First-principles data

r2SCAN+rVV10 gives tetragonal KNdTe4 (P4/nbm) (300 K) a median speed (heat carriers along the worst direction) of 0.97 km/s and a median lifetime (heat carriers along the worst direction) of 16 ps.
r2SCAN+rVV10 predicts that triclinic SiAsS (P-1) (300 K) has a median speed (heat carriers along the best direction) of 3.6 km/s and a median lifetime (heat carriers along the best direction) of 18 ps.